wurtzite-type AlN with gallium substituted on 4.17% and lanthanum on 4.17% of the cation sites, zero stress, single Al44Ga2La2N48 SQS, lowest-energy unconstrained switching path found, 48 f.u. reversed by r2SCAN+rVV10 (remark: not checked against measurements) → polarization switching barrier 82.4 meV per formula unit
polar orthorhombic HfO2 (space group Pca2_1) with 6.25% of the cations replaced by Ba and 12.5% by Ta, stress-free, one SQS (Hf26Ta4Ba2O64), homogeneous switching, polar layers become spacers and spacers become polar by HSE06 on r2SCAN+rVV10 geometries (remark: not checked against measurements; may be too low, as this method's own top may lie elsewhere) → polarization switching barrier 7.4 meV per formula unit
polar orthorhombic (space group No. 29) ZrO2 with Mg on 3.12% of cation sites, compensating V_O on 1.56% and uncompensated V_O on 3.12% of O sites, stress-free, single Zr31MgO61 special quasirandom structure, collective polarization reversal through the Pbcm intermediate with oxygen crossing the cation planes by HSE06 on r2SCAN+rVV10 geometries (remark: not checked against measurements) → polarization switching barrier 152.2 meV per formula unit
polar Pca2₁ HfO2 containing La on 6.25% of cation sites together with compensating O-site vacancies on 1.56% of O sites, (111) film, +2% biaxial strain, Hf30La2O63 SQS cell, homogeneous polarization switching via Pbcm with O crossing the cation planes by DFT (LDA) (remark: not checked against measurements) → polarization switching barrier 158.7 meV per formula unit, energy difference between the reversed and initial states at fixed dopant positions -0.9 meV per formula unit, ½ΔP on switching, c-axis component 69.2 μC/cm²
polar orthorhombic HfO2 (space group Pca2_1) with 6.25% of the cations replaced by Mg and 12.5% by Nb, zero stress, single Hf26Nb4Mg2O64 SQS, lowest-energy unconstrained switching path found, 32 f.u. reversed by r2SCAN+rVV10 (remark: not checked against measurements) → polarization switching barrier 56.3 meV per formula unit
polar orthorhombic HfO2 (space group Pca2_1) with 6.25% of the cations replaced by Y and 6.25% by Ta, (001) film, +2% biaxial strain, Hf28Y2Ta2O64 SQS cell, homogeneous polarization switching via Pbcm with O crossing the cation planes by r2SCAN+rVV10 (remark: not checked against measurements) → polarization switching barrier 166.3 meV per formula unit, energy difference between the reversed and initial states at fixed dopant positions 0.2 meV per formula unit, ½ΔP on switching, c-axis component 71.2 μC/cm²
wurtzite-type ZnO with sodium substituted on 4.17% and aluminum on 4.17% of the cation sites, zero stress, single Zn44Na2Al2O48 SQS, lowest-energy unconstrained switching path found, 48 f.u. reversed by r2SCAN+rVV10 (remark: not checked against measurements) → polarization switching barrier 58.4 meV per formula unit
polar orthorhombic (Pca21) Hf0.5Zr0.5O2 with Er on 6.25% of the cation sites and compensating vacancies on 1.56% of the O sites, (111) film at -2% biaxial strain, one quasi-random Hf15Zr15Er2O63 cell, uniform polarization reversal through the tetragonal structure by HSE06 on r2SCAN+rVV10 geometries (remark: not checked against measurements) → polarization switching barrier 38.4 meV per formula unit
wurtzite-type GaN with zinc substituted on 8.33% and hafnium on 8.33% of the cation sites, -2% biaxially strained (0001) film, disorder represented by a single Ga40Zn4Hf4N48 SQS, concerted polarization flip through the flat-layered hexagonal structure by DFT (LDA) (remark: not checked against measurements) → polarization switching barrier 559.3 meV per formula unit, energy difference between the reversed and initial states at fixed dopant positions 2.2 meV per formula unit, ½ΔP on switching, c-axis component 139.5 μC/cm²
polar orthorhombic ZrO2 (space group Pca2_1) with 6.25% of the cations replaced by Ca and 12.5% by Nb, zero external stress, single Zr26Nb4Ca2O64 SQS cell, concerted ferroelectric switching via tetragonal geometry by HSE06 on r2SCAN+rVV10 geometries (remark: not checked against measurements) → polarization switching barrier 27.9 meV per formula unit